DFT results

Crystal	System	Method	Remark	Thermochemical threshold at 0 K [eV]
gas-phase dissociative ionization e⁻ + SiCl2(SMe2) → SiCl(SMe2)⁺ + Cl + 2 e⁻	-	PBE0-D3(BJ)//ωB97X-D3(BJ)	not checked against measurements	10.50
gas-phase dissociative electron attachment e⁻ + V(O)Me → VO⁻ + CH3	-	B2GP-PLYP-D3(BJ)//ωB97X-D3(BJ)	not checked against measurements; spin-contaminated	1.28
electron-induced loss of a singly charged bromine cation from gas-phase SiHCl₂Br leaving neutral SiHCl₂ and 2 free electrons	-	ωB97M-V//ωB97X-D3(BJ)	not checked against measurements	15.67
InH₃⁻ formation through loss of neutral C₂H₄ in DEA to gaseous InH₃(C₂H₄)	-	PBE0-D3(BJ)//ωB97X-D3(BJ)	not checked against measurements	-0.23
SiF₃⁻ formation through loss of neutral NCO in DEA to gaseous SiF₃(NCO)	-	PBE0-D3(BJ)//ωB97X-D3(BJ)	not checked against measurements	3.07
the gas-phase dissociative electron attachment e⁻ + Zn(GeH3)Cl → ZnCl⁻ + GeH3	-	CCSD(T)//ωB97X-D3(BJ)	not checked against measurements	0.90
gas-phase dissociative electron attachment e⁻ + ZrCl2(OiPr) → ZrCl(OiPr)⁻ + Cl	-	r²SCAN-D4//ωB97X-D3(BJ)	not checked against measurements	4.52
the gas-phase dissociative electron attachment e⁻ + HfCl(NH2)2 → Hf(NH2)2 + Cl⁻	-	CCSD(T)//ωB97X-D3(BJ)	not checked against measurements; the spin-orbit correction may lower a closed shell slightly too much	1.54
gas-phase CHF₂⁺ production via e⁻ + CH₃CHF₂ → CHF₂⁺ + CH₃ + 2e⁻	parent molecule: 1,1-difluoroethane	r²SCAN-D4//ωB97X-D3(BJ)	-	12.59
the gas-phase dissociative ionization e⁻ + InF3 → InF2 + F⁺ + 2 e⁻	-	PBE0-D3(BJ)//ωB97X-D3(BJ)	not checked against measurements	21.61
gas-phase dissociative electron attachment e⁻ + SnMe3(NHtBu) → SnMe2(NHtBu) + CH3⁻	-	r²SCAN-D4//ωB97X-D3(BJ)	not checked against measurements	2.64
the gas-phase ion-pair formation e⁻ + HfCl(OMe)3 → HfCl(OMe)2⁺ + OCH3⁻ + e⁻	-	r²SCAN-D4//ωB97X-D3(BJ)	not checked against measurements	10.08
the gas-phase dissociative ionization e⁻ + RhBr4 → RhBr3 + Br⁺ + 2 e⁻	-	B2GP-PLYP-D3(BJ)//ωB97X-D3(BJ)	not checked against measurements; a ground state's spin is unsure	13.46
electron-induced loss of a singly charged fluorine cation from gas-phase SiF₃(O₂CH) leaving neutral SiF₂(O₂CH) and 2 free electrons	-	B2GP-PLYP-D3(BJ)//ωB97X-D3(BJ)	not checked against measurements	24.18
process e⁻ + C₂F₅Br → CF₂BrCF₂⁻ + F (DEA, gas phase, product anion as loosely associated fragments)	parent molecule: bromopentafluoroethane	ωB97M-V//ωB97X-D3(BJ)	not checked against measurements	2.46
gas-phase dissociative ionization e⁻ + C5Me5 → C10H14⁺ (SMILES C=C1C(C)=C(C)C(C)=C1C) + H + 2 e⁻	parent molecule: pentamethylcyclopentadienyl radical	ωB97M-V//ωB97X-D3(BJ)	not checked against measurements	9.27
gas-phase EI fragmentation ZrCl₂(OH)₂ + e⁻ → [ZrCl(OH)₂]⁺ + Cl + 2e⁻	-	B2GP-PLYP-D3(BJ)//ωB97X-D3(BJ)	not checked against measurements	11.95
the gas-phase dissociative electron attachment e⁻ + Mg(vinyl)Cl → Mg(vinyl) + Cl⁻	-	CCSD(T)//ωB97X-D3(BJ)	not checked against measurements	1.38
electron-impact dissociative attachment of SnH(OH)₂ gas forming Sn(OH)₂ and H⁻	-	CCSD(T)//ωB97X-D3(BJ)	not checked against measurements	0.15
gas-phase dissociative electron attachment e⁻ + SiMe(NH2)2 → SiMe(NH2) + NH2⁻	-	PBE0-D3(BJ)//ωB97X-D3(BJ)	not checked against measurements	2.34
gas-phase EI fragmentation MoF₂ + e⁻ → [MoF]⁺ + F + 2e⁻	-	PBE0-D3(BJ)//ωB97X-D3(BJ)	not checked against measurements	13.16
gas-phase dissociative electron attachment e⁻ + PhNMe2 → C7H8N (SMILES C[N]c1ccccc1) + CH3⁻	parent molecule: N,N-dimethylaniline	r²SCAN-D4//ωB97X-D3(BJ)	not checked against measurements	2.74
gas-phase dissociative electron attachment e⁻ + AsEt3 → AsEt2⁻ + C2H5	-	CCSD(T)//ωB97X-D3(BJ)	not checked against measurements	1.78
ion-pair production in the gas phase (e + TaF₃Cl₂ → TaF₃Cl⁺ + Cl⁻ + e)	-	PBE0-D3(BJ)//ωB97X-D3(BJ)	not checked against measurements	8.10
ion-pair production in the gas phase (e + AlFI → AlI⁺ + F⁻ + e)	-	r²SCAN-D4//ωB97X-D3(BJ)	not checked against measurements	10.19
gas-phase EI fragmentation SbCl₂Br + e⁻ → [SbCl₂]⁺ + Br + 2e⁻	-	ωB97M-V//ωB97X-D3(BJ)	not checked against measurements	11.02
the gas-phase dissociative ionization e⁻ + GaMe2(NH3) → GaMe(NH3) + CH3⁺ + 2 e⁻	-	PBE0-D3(BJ)//ωB97X-D3(BJ)	not checked against measurements	11.67
the gas-phase ion-pair formation e⁻ + IrF2Cl → IrFCl⁺ + F⁻ + e⁻	-	B2GP-PLYP-D3(BJ)//ωB97X-D3(BJ)	not checked against measurements	10.07
gas-phase dissociative ionization e⁻ + Mo(NtBu)(NH2) → Mo(NH2)⁺ + NtBu + 2 e⁻	-	B2GP-PLYP-D3(BJ)//ωB97X-D3(BJ)	not checked against measurements	11.74
ion-pair production in the gas phase (e + WHF₄ → WHF₃⁺ + F⁻ + e)	-	ωB97M-V//ωB97X-D3(BJ)	not checked against measurements	10.21
gas-phase dissociative electron attachment e⁻ + HfCl3(OSiMe3) → HfCl2(OSiMe3)⁻ + Cl	-	PBE0-D3(BJ)//ωB97X-D3(BJ)	not checked against measurements	4.35
gas-phase dissociative electron attachment e⁻ + SiMe2(NHSiMe3) → SiMe2⁻ + NHSiMe3	-	B2GP-PLYP-D3(BJ)//ωB97X-D3(BJ)	not checked against measurements	3.40